DFT results

According to r2SCAN, rhombohedral LaGaO3 (R-3c) has a mean linear thermal expansion (1000 K) of 11.2 ppm/K.
At the r2SCAN level, Ba4Sn3O10 (I4/mmm) shows a mean linear thermal expansion (100 K) of 5.3 ppm/K, a mean linear thermal expansion (200 K) of 8.1 ppm/K, a mean linear thermal expansion (300 K) of 9.4 ppm/K, a mean linear thermal expansion (400 K) of 10.1 ppm/K, a mean linear thermal expansion (500 K) of 10.4 ppm/K and a mean linear thermal expansion (700 K) of 10.8 ppm/K.
According to r2SCAN, ZrMnP (Pnma) has a mean linear thermal expansion (100 K) of 5.2 ppm/K, a mean linear thermal expansion (200 K) of 9.3 ppm/K, a mean linear thermal expansion (300 K) of 10.8 ppm/K, a mean linear thermal expansion (400 K) of 11.4 ppm/K, a mean linear thermal expansion (500 K) of 11.8 ppm/K and a mean linear thermal expansion (700 K) of 12.3 ppm/K.
According to r2SCAN, chalcopyrite-type ZnSnP2 has a mean linear thermal expansion (1000 K) of 7.2 ppm/K and a mean linear thermal expansion (1300 K) of 7.3 ppm/K.
At the r2SCAN level, G-phase Zr6Co7Al16 shows a mean linear thermal expansion (1000 K) of 9.3 ppm/K and a mean linear thermal expansion (1300 K) of 9.3 ppm/K.
At the r2SCAN level, Be2Ge2AsP3 (C2) shows a mean linear thermal expansion (1000 K) of 7.4 ppm/K and a mean linear thermal expansion (1300 K) of 7.5 ppm/K.
According to r2SCAN+rVV10, WTe2 (Pmn21) has a mean linear thermal expansion (100 K) of 5.5 ppm/K, a mean linear thermal expansion (200 K) of 6.5 ppm/K, a mean linear thermal expansion (300 K) of 6.6 ppm/K, a mean linear thermal expansion (400 K) of 6.7 ppm/K, a mean linear thermal expansion (500 K) of 6.6 ppm/K and a mean linear thermal expansion (700 K) of 6.5 ppm/K.
According to r2SCAN, C16 CuAl2 has a mean linear thermal expansion (1000 K) of 16.1 ppm/K.
At the r2SCAN level, B2 CoAl (Pm-3m) shows a mean linear thermal expansion (100 K) of 3.7 ppm/K, a mean linear thermal expansion (200 K) of 8.0 ppm/K, a mean linear thermal expansion (300 K) of 9.6 ppm/K, a mean linear thermal expansion (400 K) of 10.3 ppm/K, a mean linear thermal expansion (500 K) of 10.7 ppm/K and a mean linear thermal expansion (700 K) of 11.0 ppm/K.
According to r2SCAN, YCuSb2 (P4/nmm) has a mean linear thermal expansion (100 K) of 13.6 ppm/K, a mean linear thermal expansion (200 K) of 16.0 ppm/K, a mean linear thermal expansion (300 K) of 16.6 ppm/K, a mean linear thermal expansion (400 K) of 16.8 ppm/K, a mean linear thermal expansion (500 K) of 16.8 ppm/K and a mean linear thermal expansion (700 K) of 16.9 ppm/K.
At the r2SCAN+U level, 9R-BaMnO3 (R-3m) shows a mean linear thermal expansion (1000 K) of 12.8 ppm/K and a mean linear thermal expansion (1300 K) of 12.9 ppm/K.
At the r2SCAN+rVV10 level, ordered AlSb0.5As0.5 (I-42d) shows a mean linear thermal expansion (1000 K) of 5.5 ppm/K and a mean linear thermal expansion (1300 K) of 5.5 ppm/K.
At the r2SCAN level, Nb3Se4 (P63/m) shows a mean linear thermal expansion (100 K) of 6.1 ppm/K, a mean linear thermal expansion (200 K) of 8.6 ppm/K, a mean linear thermal expansion (300 K) of 9.2 ppm/K, a mean linear thermal expansion (400 K) of 9.5 ppm/K, a mean linear thermal expansion (500 K) of 9.7 ppm/K and a mean linear thermal expansion (700 K) of 9.9 ppm/K.
According to r2SCAN, NiCu3 (Cmmm) has a mean linear thermal expansion (1000 K) of 14.5 ppm/K.
According to r2SCAN, wolframite-type InNbO4 has a mean linear thermal expansion (100 K) of 1.3 ppm/K, a mean linear thermal expansion (200 K) of 3.2 ppm/K, a mean linear thermal expansion (300 K) of 4.4 ppm/K, a mean linear thermal expansion (400 K) of 5.1 ppm/K, a mean linear thermal expansion (500 K) of 5.4 ppm/K and a mean linear thermal expansion (700 K) of 5.8 ppm/K.
At the r2SCAN level, monoclinic Cu2SiS3 (Cc) shows a mean linear thermal expansion (100 K) of 5.6 ppm/K, a mean linear thermal expansion (200 K) of 9.6 ppm/K, a mean linear thermal expansion (300 K) of 11.1 ppm/K, a mean linear thermal expansion (400 K) of 11.7 ppm/K, a mean linear thermal expansion (500 K) of 12.0 ppm/K and a mean linear thermal expansion (700 K) of 12.3 ppm/K.